Simulation summary

Y-Fe-Ru-Ni compound Y4FeRuNi2 (I4/mmm) by HSE06 => bulk modulus K 95 GPa
La2Mn2O3S2 (I4/mmm) by PBEsol => G_Hill 46.56 GPa, aggregate Young's modulus Y (VRH) 118.0 GPa, maximum spin magnetic moment on a single atom 3.749 Bohr magnetons, Poisson's ratio (Voigt–Reuss–Hill average) 0.267, longitudinal sound velocity vl (polycrystalline) 5.048 km s⁻¹, transverse sound velocity vt of the polycrystalline aggregate 2.846 km s⁻¹
Tl3Cd2Cl7 (I4/mmm) by PBEsol (remark: without LO-TO splitting) => highest optical phonon frequency at Γ 257 cm^-1
AgIn3As2Se2 (P-4m2) by LDA (remark: without LO-TO splitting) => highest optical phonon frequency at Γ 229 cm^-1